Simulation summary

Crystal  Symmetry  Theory  Result
Mg3Mn3O4(BO3)2  P1  r²SCAN+U  magnetic moment 0.00 μB/atom
Li2Cr2Si4O11  P-1, #2  r²SCAN+U  average volume per atom 11.2 Å³/atom